DFT results

Within PBE0-D3(BJ) on r2SCAN+rVV10 geometries, the reaction Si-N + HCl → Si-Cl + H-N of one molecule with one Si-N bond in amorphous SiOCN with 11% H (modelled as Si40O40N18C10H14) (at one 1.69 Å bond picked for a low transition state, with the attacked Si bonded to 2 O and 2 N, and the leaving N to 1 H and 2 Si at angles of 117° and 135° to the bond) (remark: the glass is a bond-switching model) is found to have a computed HOMO–LUMO gap at Γ of the initial molecule-free cell of 6.04 eV and a computed HOMO–LUMO gap of the reactant-complex cell at Γ of 6.05 eV.

Within RPBE//r2SCAN+rVV10, CF3COOH adsorbed on bare Cu(111) surface (0.88 nm² supercell) (remark: not checked against measurements) is found to have an adsorption energy for molecular (undissociated) adsorption, negative if favorable of 0.18 eV.